[transition-state theory on r²SCAN+rVV10] pristine W(110), reaction HfCl4 → HfCl3* + Cl* at a full inhibitor layer of trimethoxy(phenyl)silane (bound by SiPh(OMe)3 → SiC9H13O3* + ½ H2; 1.3 per nm²), A = 1.48 nm², P = 10 Pa (remark: not checked against measurements; with estimated vibrations): log10 of the site-normalised net rate (s⁻¹) at 150 °C, parallel reactions not considered = 4.2, log10 of the site-normalised net rate (s⁻¹) at 250 °C, parallel reactions not considered = 4.1, log10 of the site-normalised net rate (s⁻¹) at 350 °C, parallel reactions not considered = 4.1
[HSE06] Si_2O≡Si dangling bond near the Si(001)/HfSiO4 interface, 0.6 Å into the Si from interface 2, the lower (001) face of Si against HfSiO4, total charge 0, reaction: Si-H → bare Si + H in a nearby bond (remark: one path at one site in one model; this method missed its lab check): energy barrier from the initial state to the transition state = 2.75 eV
[PBE0-D3(BJ)//ωB97X-D3(BJ)] the gas-phase dissociative electron attachment e⁻ + i-C3F7OCH3 → i-C3F7⁻ + OCH3, parent molecule: heptafluoroisopropyl methyl ether (remark: not checked against measurements): thermochemical threshold E_th(0 K) = 1.28 eV
[r²SCAN + Boltzmann transport with a constant mean free path] Nb3Au2 (space group I4/mmm, No. 139), cell and coordinates from the r²SCAN meta-GGA (remark: not checked against measurements): three-axis average of the transverse orbital MR at a field-mean free path product of 100 T nm = 1.9 %, three-axis average of the transverse orbital MR at a field-mean free path product of 1000 T nm = 45 %, orbital LMR at B × MFP = 100 T nm (mean of three axes) = 1.0 %, orbital LMR at B × MFP = 1000 T nm (mean of three axes) = 24 %
[B2GP-PLYP-D3(BJ)//ωB97X-D3(BJ)] gaseous SnH3(NH2), name: amidotrihydridotin (remark: not checked against measurements): vertical IE = 9.53 eV, adiabatic ionisation energy = 8.72 eV
[r²SCAN+rVV10//rev-vdW-DF2] CH2CH(ads) → C2H2(ads) + H(ads) on the Mo(111) surface (remark: the same calculation in rev-vdW-DF2 missed its lab check): forward activation barrier from the adsorbed reactant = 0.19 eV
[transition-state theory on r²SCAN+rVV10] pristine Ru(0001), reaction OctPO3H2 → C8H18O3P* + H* (by O-H scission; OctPO3H2 = octylphosphonic acid), A = 1.57 nm², P = 10 Pa (remark: this method missed its lab check on sticking probabilities; crowded by its periodic images): log10 of the site-normalised net rate (s⁻¹) at 150 °C, parallel reactions not considered = 4.3, log10 of the site-normalised net rate (s⁻¹) at 250 °C, parallel reactions not considered = 4.2, log10 of the site-normalised net rate (s⁻¹) at 350 °C, parallel reactions not considered = 4.2, log10 of the site-normalised net rate (s⁻¹) at 450 °C, parallel reactions not considered = 4.1
[r²SCAN+rVV10] amorphous SiO2 with 4.1 OH per 100 Å² of surface, reaction O-H* + Mo(PhEt)2 → O-Mo(PhEt)(PhEt·H)* (Mo(PhEt)2 = bis(ethylbenzene)molybdenum) at a full inhibitor layer of trimethoxy(propyl)silane (bound by Si(nPr)(OMe)3 + H* → SiC5H13O2* + CH4O; 2.8 per nm²), less one molecule per cell,, in-plane cell area 1.45 nm² (remark: an unconfirmed saddle; one patch of a glass that a learned potential made; the slab has a lower form): Bader charge of the reacting O atom at the transition state = -1.45 e, Bader charge of the reacting H atom at the transition state = 0.48 e, Bader charge of the reacting Mo atom at the transition state = 1.25 e, Bader charge of the reacting C atom at the transition state = -0.15 e
[HSE06 ΔSCF on r²SCAN+rVV10 geometries] (100)-oriented Si0.5Ge0.5 in the 2×1 dimer reconstruction with one chemisorbed H at every dimer atom, Br atom (bonded to Hf; one of 4 alike) of intact adsorbed HfBr4, adsorbed at a surface density of 0.82 × 10¹⁴ per cm² (remark: not checked against measurements; one random arrangement of the alloy): Br 3d5/2 CLS vs. Hf-bonded Br in gas-phase HfBr4 = -1.80 eV
[HSE06 on r²SCAN geometries] amorphous In-Ga-Zn-O (In:Ga:Zn = 1:1:2), O atom (bonded to 1 Ga and 3 Zn; 3.96 Å from the defect) at interstitial H (charge +1; as a hydroxyl; nearest metals Ga at 2.3 Å, Zn at 2.4 Å, Zn at 2.5 Å, Zn at 2.6 Å and In at 3.1 Å) (remark: such values missed their lab check; a learned potential made the glass): ¹⁷O QCC (C_Q) = 1.17 MHz
[PBEsol ΔSCF on HSE06 geometries] SiO2 on Si0.75Ge0.25(110) strained to Si, Ge atom (bonded to 3 Si at 2.42 to 2.69 Å and 1 Ge at 2.48 Å; 2.0 Å from the defect's centre; 6.2 Å into the Si0.75Ge0.25 from the interface) at a Si vacancy (charge -1; spin moment 1 μB; 4.5 Å into the Si0.75Ge0.25 from the interface) in a stack (remark: atoms' shifts narrowly missed their lab check; one small model of the interface): Ge 2p ΔBE, initial-state part (with defect minus without, same atom) = -0.12 eV, ΔE_B^final(Ge 2p), screening term only, vs. the same atom without the defect = -0.15 eV
[ωB97M-V//ωB97X-D3(BJ)] gas-phase dissociation CH2FCH=CH2⁺ → CHFCHCH2⁺ + H, parent molecule: 3-fluoropropene (remark: not checked against measurements): D(0 K) = 1.53 eV
[r2SCAN] InGaZnO4 (amorphous), O atom (bonded to 3 In; 3.02 Å from the defect) at an O vacancy holding two H (charge 0; as two H on metals; the missing O was bonded to 1 In, 1 Ga and 1 Zn; nearest metals Ga at 1.9 Å, Zn at 2.3 Å, In at 2.5 Å, Ga at 2.8 Å and Ga at 3.1 Å) (remark: not checked against measurements; a learned potential made the glass; includes a lasting rearrangement of the glass; with the core hole its sign may differ): initial-state oxygen 1s core-electron binding energy minus its mean value in the film without defects = -0.91 eV, initial-state O 1s core-level shift (CLS) from the same atom's binding energy in the pristine structure = -0.03 eV
[ωB97M-V//ωB97X-D3(BJ)] gaseous CuH(hfac), name: (hexafluoroacetylacetonato)hydridocopper: E(cation//rearranged cation) − E(cation//neutral) = -3.02 eV, change in anion energy upon geometry optimization from the neutral structure = -0.44 eV
[r²SCAN+rVV10//rev-vdW-DF2] CH4(a) → CH3(a) + H(a) on the Al-terminated (100) face of RuAl (remark: the same calculation in rev-vdW-DF2 missed its lab check): forward activation barrier from the adsorbed reactant = 1.54 eV, transition-state energy relative to the gas-phase reactant = 1.41 eV
[r²SCAN+rVV10] freestanding (110)-oriented rutile TiO2 (P42/mnm) film 4 cation layers thick, (2×1) cell, 5 H2O(ads)/38 Å² on each side (remark: not checked against measurements; some molecules are loosely bound and turn easily; sensitive to the arrangement of H): absolute difference in E_vac between the top and bottom surfaces = 0.00 eV, ionisation energy minus that of the adsorbate-free film (taken from the bulk valence band edge, mean of both sides) = -0.83 eV